We ran TM on Ta3WN4 (C2) (remark: doubtful: it includes the strain energy of another functional's geometry) and found that its mixing enthalpy with respect to I41md WN and I41md TaN is 6.336 meV atom⁻¹. We ran SOGGA on the neutral point defect C$_\text{i}$ in B2 NpAs (32-atom supercell) and found that its density of electronic states g(E) within roughly 0.4 eV on either side of the Fermi level is 2.336 states/eV per atom, its electron spin polarization in an energy window around E$_F$ is 88.18 %, its net spin magnetisation per cell is 61.74 μ_B and its largest on-site spin moment is 3.788 μ_B. When the (100) surface of ScZrTe (P4/nmm) (12.2 Å film) is calculated with HISS, the computed energy band gap is 0.00 eV. When the neutral point defect Mo$_\text{Ta}$ (site 1 of 3) in Ta$_3$MoC$_2$ (P3m1) (24-atom supercell) is calculated with r2SCAN, the avg. 1NN radial relaxation around the defect (+ outward, − inward) is 0.003 Å and the largest host-atom relaxation distance is 0.016 Å. We ran SevenNet-l3i5 (machine-learned potential) on CuAgB2C8N8 (F-43m) and found that its Hill-averaged shear modulus G$_H$ is 7.71 GPa, its E$_{Hill}$ is 21.97 GPa, its frequency of the highest optical mode at Γ in the computed cell is 2347 cm^-1, its Poisson's ratio (Voigt–Reuss–Hill average) is 0.425, its polycrystalline longitudinal elastic wave velocity v$_l$ is 5.557 km s⁻¹ and its aggregate shear-wave velocity V$_S$ is 2.011 km s⁻¹. We ran PBEsol on vanadium substituting for Al (site 1 of 3) in ZrGa2-type TiAl$_2$ (on 1 of 24 sublattice sites) and found that its substitution energy is 0.81 eV. We ran HSE06 on the neutral point defect V$_\text{In}$ (next to 3 As and 1 Sb) in In$_8$PAs$_6$Sb (Fmm2) (32-atom supercell) and found that its computed maximum gap around the Fermi energy is 0.293 eV and its computed E$_{LUMO}$ − E$_{HOMO}$ is 0.000 eV. We ran PET-OMAD-S (machine-learned potential) on the point defect P$_\text{Se}$ (site 6 of 9) in Ti$_2$Sn$_3$SSe$_9$ (P1) (on 1 of 18 sublattice sites) (remark: doubtful: it includes the strain energy of another functional's geometry) and found that its substitution energy is 1.52 eV. When Ba2AgZn3Sb4 (P-4m2) is calculated with PBEsol, the bulk modulus K is 54 GPa. When the (100) surface of Sr2GdO4 (Pbam) (12.2 Å film) is calculated with r2SCAN, the γ$_{surf}$ is 1.29 J m-2. When the (11-20) PtPdNi$_2$ surface (R3m) (4.0 Å slab) is calculated with PBEsol, the density of electronic states g(E) within roughly 0.2 eV on either side of the Fermi level is 1.645 states/eV per atom, the electron spin polarization in an energy window around E$_F$ is -70.06 % and the largest on-site spin moment is 0.926 μ_B. When the (001) surface of RbCuTe3 (C2/c) (15.4 Å film) is calculated with r2SCAN+SOC, the density of electronic states g(E) within roughly 0.2 eV on either side of the Fermi level is 0.372 states/eV per atom.